Computed values

r²SCAN+rVV10 predicts that a cluster of 6 iridium atoms on a silanized, (101)-oriented α-cristobalite SiO2 substrate with 2.4 trimethylsilyloxy and 2.4 OH groups per square nanometre (lowest heaped or upright form) (remark: may include a change of the surface itself; an atom lies within the surface) has a shortest Ir-Ir distance within the cluster of 2.30 Å, a shortest distance to a surface H atom of 1.76 Å, a net Bader charge on the cluster of 0.03 e, a net Hirshfeld spin moment on the cluster of 5.5 μB and an adhesion energy against the free cluster frozen in this shape (positive if bound) of 2.36 eV.
scalar-relativistic MP2 gives the isolated neutral S–Ca diatomic system (lowest electronic state found, classical scattering by the repulsive part of the potential, by centre-of-mass energy) (remark: not checked against measurements; less sure, as one determinant describes the pair poorly) a momentum-transfer cross section (at 100 eV) of 3.39 Å², a momentum-transfer cross section (at 300 eV) of 1.97 Å², a momentum-transfer cross section (at 1000 eV) of 0.866 Å² and a momentum-transfer cross section (at 3000 eV) of 0.376 Å².